| crystal | space group | case | method | remark | result |
|---|---|---|---|---|---|
| AgNiIrBa | R3m, No. 160 | - | HSE | - | computed band gap 0.00 eV |
| FeSc3O | Pm-3m, No. 221 | -1.5% equibiaxial strain in (111) | r²SCAN+rVV10 | - | computed band gap 0.00 eV |
| SnHfSe | P4/nmm, No. 129 | - | PET-OMAD-S (machine-learned potential) | - | volume 21.1 Å³/atom |
| Na3TeF | Pm-3m, No. 221 | -0.8% equibiaxial strain in (001) | HSE | - | density 3.519 g/cm³; mean distance to the nearest neighbour 2.523 Å; shortest distance from Te to its first shell of neighbours 3.287 Å; longest distance from Te to its first shell of neighbours 3.308 Å; strain normal to the (001) plane 0.452 % |
| MoWTa2C4 | Amm2, No. 38 | - | GGA-PBEsol | - | density of states within about 0.2 eV of the Fermi level 0.619 states/eV per atom; shear modulus (Hill average) 200.1 GPa; Young's modulus (Hill average) 502.8 GPa; Poisson's ratio (Hill average) 0.257; longitudinal speed of sound in a polycrystal 6.774 km/s; transverse speed of sound in a polycrystal 3.876 km/s |
| GaBr2I | C2/m | - | rVV10 | without LO-TO splitting | highest zone-center phonon frequency 287 cm-1 |
| VAg3Te4 | P-43m, No. 215 | - | GGA-PBEsol | - | bulk modulus 22 GPa |
| IrBaH6 | R-3m, No. 166 | - | HSE | - | volume 12.1 Å³/atom |
| AlMgSiN3 | P21, No. 4 | - | r²SCAN | - | formation energy -1.46 eV/atom |
| PbSnGe2Si2 | P-1, No. 2 | - | WC | - | computed band gap 0.00 eV |
| Al3NiPtCuZr3 | P-6, No. 174 | - | r²SCAN+rVV10 | doubtful: it includes the strain energy of another functional's geometry | formation energy -0.78 eV/atom |
| Sn2CdCaP4 | I-4, No. 82 | - | GGA-PBEsol | - | lowest optical phonon at the zone centre (negative if imaginary) 56.11 cm⁻¹ |
| IrCuAl2 | Cmme | - | r²SCAN | - | volume 13.3 Å³/atom |
| orthorhombic perovskite InLaO3 | - | - | mBEEF | - | computed smallest direct gap 3.504 eV |
| Ga2InSe2 | R3m, No. 160 | - | GGA-PBEsol | - | volume 22.2 Å³/atom |
| Ta5HfC6 | P-3m1, No. 164 | - | PET-OMat-S (machine-learned potential) | without LO-TO splitting | highest zone-center phonon frequency 675 cm-1 |
| MgZnSi2P4 | Cm | - | PET-OMAD-S+D3(BJ) (machine-learned potential) | - | formation energy -0.28 eV/atom |
| ZnMg3Te4 | P-43m, No. 215 | +3% equibiaxial strain in (111) | MS1 | - | volume 34.0 Å³/atom |
| Pd3ZrSi2 | P6/mmm, No. 191 | - | BEEF-vdW | - | density of states within about 0.2 eV of the Fermi level 1.069 states/eV per atom |
| Na2LaYSe4 | P2/m | - | LDA (VWN) | doubtful | mean electron effective mass 0.55 m_e |
| Hf2Ta2CN3 | Cmmm | - | r²SCAN+SOC | - | formation energy -1.32 eV/atom |
| SbNS2Cl6 | Immm, No. 71 | under 2 GPa pressure | HSE06+D3 | - | computed band gap 2.61 eV |
| Zn4As2IBr | I-4 | -0.8% biaxial strain in the (100) plane | TASK | - | computed band gap 2.72 eV |
| Ga2ZnRu2Mg | P-3m1, No. 164 | - | GGA-PBEsol | - | formation energy -0.18 eV/atom |